crystal  symmetry  case  functional  remark  result
AgAlTe2  I-42d  (102) surface, ending in Te over Ag2Al2Te2  r2SCAN+rVV10  -  unoccupied surface-state depth (E_c − E_ss) 0.25 eV; mean of the two principal surface stresses (tension positive) 0.4 N/m
ν-samarium borate  -  Eu on the Sm site (Eu_Sm), 2i, frac. coords. 0.44 0.22 0.81, growth conditions minimizing the defect's E_form  r2SCAN with HSE06 band edges  -  defect formation energy at mid-gap 0.03 eV
Zn0.25Fe0.75Ta2O6  P42/mnm, No. 136  substitutionally disordered alloy  r2SCAN+U  -  site-averaged size of the atomic-sphere spin moment on iron 3.48 Bohr magnetons
tetragonal Au2CaO4  I41/a, No. 88  C on the O site (C_O)  HSE06  further charges may be stable  transition level ε(+1/0) measured from the VBM 1.06 eV; donor ionization energy (+1/0) 2.29 eV; acceptor ionization energy (0/-1) 2.54 eV; transition level ε(0/-1) measured down from the CBM 0.81 eV; transition level ε(-1/-2) measured from the VBM 3.08 eV; transition level ε(-1/-2) measured down from the CBM 0.27 eV
MgGa2SiN4  I-42m  (101) surface, ending in half a plane of Mg over N  r2SCAN  -  perpendicular relaxation of the outermost magnesium atoms away from the slab's central plane -0.31 angstrom
tetragonal silicon disulfide  I-42d, No. 122  As on the Si site (As_Si)  r2SCAN with HSE06 band edges  -  PL band width W(300 K) for hole capture by the -1 state 0.44 eV
CsAuCl4  C2/c  (001) surface, ending in half a plane of Cs over Cl, from the bulk band edges  HSE06  -  conduction band minimum below the vacuum level 3.99 eV
alumotantite (aluminum tantalate)  -  N on the O site (N_O), 8d site (0.23, 0.19, 0.08), growth conditions most favorable to the defect  r2SCAN with HSE06 band edges  -  E_f(q = +3, E_F = E_VBM) -1.53 eV; E_f(q = +2, E_F = E_VBM) -0.50 eV; E_f(q = 0, E_F = E_VBM) 2.34 eV; E_f(q = -1, E_F = E_VBM) 4.53 eV
rhombohedral SrBa2TeO6  R-3, No. 148  Sr vacancy (V_Sr)  r2SCAN with HSE06 band edges  -  transition level ε(+2/-1) measured from the VBM 1.14 eV; transition level ε(+2/-1) measured down from the CBM 4.14 eV; transition level ε(-1/-2) measured from the VBM 1.35 eV; transition level ε(-1/-2) measured down from the CBM 3.93 eV
orthorhombic RbOH·H2O  Cmc21, No. 36  N on the O site (N_O), Wyckoff position 4a (0, 0.47, 0.1)  r2SCAN with HSE06 band edges  -  transition level ε(+1/0) measured from the VBM 1.53 eV; donor ionization energy (+1/0) 4.61 eV; acceptor ionization energy (0/-1) 2.25 eV; transition level ε(0/-1) measured down from the CBM 3.88 eV
double perovskite CaSr2TeO6  -  -  r2SCAN  -  calculated minimum direct band gap with spin-orbit coupling 4.39 eV
alpha-arsenic telluride  C2/m, No. 12  Ge on the As site (Ge_As), 4i site at (0.29, 0, 0.86)  HSE06  further charges may be stable  transition level ε(+1/-1) measured from the VBM 0.24 eV; transition level ε(+1/-1) measured down from the CBM 0.50 eV